DFT results

| Crystal | Symmetry | Case | Method | Remark | Result |
|---|---|---|---|---|---|
| Ga7P3As4 | Imm2 | neutral As vacancy (site 1 of 4), 28-atom cell, from the pure elements | r2SCAN+D4 | doubtful: it includes the strain energy of another functional's geometry | formation energy 3.66 eV |
| PbAgLa | P63mc | (11-20) surface, 4.9-Å-thick slab | GGA-PBEsol | - | ionization energy 3.80 eV |
| Zn3Ni2Ca | P6/mmm | - | optB86b-vdW | - | density of states within about 0.4 eV of the Fermi level 0.495 states/eV per atom |
| Ir2Nb2Mg | P4/mbm | (100) surface, 15.3-Å-thick slab | GGA-PBEsol | - | surface energy 2.70 J/m2 |
| Al2Hf5CaN2 | P1 | closely spaced dopants | r²SCAN | - | density of states within about 0.4 eV of the Fermi level 0.496 states/eV per atom; interaction energy of the pair (negative for attraction) -0.089 eV |
| ordered Hf0.5Zr0.5Sb0.5As0.5 | P-6m2 | (11-20) surface, 9.7-Å-thick slab | r²SCAN | - | surface energy 1.48 J/m2 |
| BeSr2P2 | Cmc21 | - | HISS | - | calculated widest gap near the Fermi level 0.540 eV; calculated gap between filled and empty levels 0.540 eV |
| Sc2PBi | P63/mmc | tin at the bismuth position (SnBi), 1/8 substitution | r²SCAN | - | substitution energy 0.51 eV |
| SnAg2RaSe4 | I222 | - | PET-MAD-S 1.6 (machine-learned potential) | - | volume 30.0 Å³/atom |
| Al2CuAg2 | R3m | (11-20) surface, 7.1-Å-thick slab | HSE | - | calculated band gap 0.00 eV |
| Cu9Ag | Cmmm | (100) surface, 3.6-Å-thick slab | SevenNet-0 (machine-learned potential) | - | surface energy 1.40 J/m2 |
| PbAgI3 | Cmc21 | 2D sheet, 1L | PET-OMAD-S+D3(BJ) (machine-learned potential) | - | formation energy -0.59 eV/atom |
| AuBa2N | R-3m | phosphorus at the nitrogen position (PN), 1/13 substitution | HSE06+SOC | - | calculated widest gap near the Fermi level 1.266 eV; calculated gap between filled and empty levels 1.266 eV |
| AuPdYMg | F-43m | (110) surface, 11.9-Å-thick slab | HSE | - | density of states within about 0.2 eV of the Fermi level 0.547 states/eV per atom |
| CsClF | I4/mmm | (110) surface, 6.0 Å film | GGA-PBEsol | - | electron affinity 2.70 eV |
| TlK2Cl3 | Immm | - | HSE | - | lattice constant a 4.523 Å; lattice constant b 6.399 Å; lattice constant c 13.61 Å |